DFT results

[r2SCAN] rutile (TiO2), Zn on the Ti site (ZnTi), q = 0 (remark: such values missed their lab check, which had only other elements): initial-state ΔBE(Ti 2p) vs. defect-free crystal (single atom at r = 3.9 Å from defect center) = -0.39 eV